Within r²SCAN ΔSCF on r²SCAN+rVV10 geometries, an N atom (in C12H29N3Ta; bonded to 2 C and Ta, and to Ti of the surface) of the adsorbed product of the step Ta(NtBu)(NEt2)3 → Ta(NtBu)(NEt2)2* + NEt2* on pristine TiN(100) (coverage 0.86 per nm²) (remark: not checked against measurements; the product may have lower forms) is found to have an initial-state part of the N 1s shift (relative to N bonded to 2 C and Ta in gaseous Ta(NtBu)(NEt2)3, after adding the adsorbate-free surface's work function) of 0.93 eV.